Calculated properties

formula	space group	case	functional	remark	result
NbTaC	P3m1	-	r2SCAN	-	average DOS within approximately ±0.4 eV of the Fermi level 0.305 states/eV per atom
Al₂In₃As₄Sb (010) surface	Imm2	8.5 Å thick film	HSE06	-	EA 3.81 eV
CaPd3S4	Pm-3n	N substituting for S, 1 in 16	rev-vdW-DF2	doubtful: the moment doesn't fit the electron count, so bands are partly filled on this k-mesh	M_tot per cell 0.878 Bohr magnetons; maximum local spin moment 0.377 Bohr magnetons
Al₅NiTaTi	P4/mmm	-	SOGGA	-	average DOS within approximately ±0.4 eV of the Fermi level 0.746 states/eV per atom; spin polarisation in the vicinity of the Fermi level 2.36 %; maximum local spin moment 0.399 Bohr magnetons
Hf4NbC5	C2/m	-	PBEsol	doubtful: it relaxed to a cell whose proportions differ from the given one's by over 8%	average DOS within approximately ±0.4 eV of the Fermi level 0.217 states/eV per atom
Sc₅SiSe₂S₂	C2/m	-	r2SCAN	-	average DOS within approximately ±0.4 eV of the Fermi level 0.441 states/eV per atom; Hill-averaged shear modulus G_H 57.70 GPa; Young's modulus (Voigt–Reuss–Hill average) 142.6 GPa; mixing energy relative to Sc₅SiSe₄ and Sc₅SiS₄ in the I4/m structure 9.850 meV/atom; Poisson's ratio (Hill) 0.235; speed of sound (longitudinal, polycrystalline) 6.403 km/s
ordered TiIn₀.₅Ga₀.₅ (110) surface	P4/mmm	8.1 Å thick film	LDA	-	WF 4.30 eV
CuGeAsS	R3m	-	HISS	-	average DOS within approximately ±0.4 eV of the Fermi level 0.004 states/eV per atom
Al₅Ir₄Nb (101) surface	P4/mmm	8.7 Å thick film	MS-B86bl	-	average DOS within approximately ±0.2 eV of the Fermi level 0.407 states/eV per atom
FrZnAs	P-6m2	(11-20) surface, 6.4 Å film	PET-MAD-S 1.6 (machine-learned potential)	-	surface energy γ 0.33 J m⁻²
V₂Ta₃C₅ (100) surface	C2/m	17.7 Å thick film	HSE06	-	average DOS within approximately ±0.2 eV of the Fermi level 0.217 states/eV per atom
Sc2InS	R3m	(11-20) surface, 3.5 Å film	vdW-DF3-opt2	-	computed E_g 0.00 eV